Calculations on the interface between Mg and Ge(111) with r2SCAN with HSE06 band edges yield an E_c − E_F at the interface of 0.526 eV and an E_F − E_v at the interface of 0.126 eV.
With r2SCAN with HSE06 band edges, we obtain for the interface between Au and Cd2SeTe(110) (remark: this method failed a lab check: a barrier's change between two contacts on one III–V crystal; this method failed a lab check: a barrier's change between two nitrides or other such compounds on Si or Ge) an E_c − E_F at the interface of 0.148 eV and an E_F − E_v at the interface of 0.949 eV.